DFT results

DFT-PBEsol gives Mg3HfTi2Cu6 (space group Cmmm) a V/N of 15.1 Å3/atom.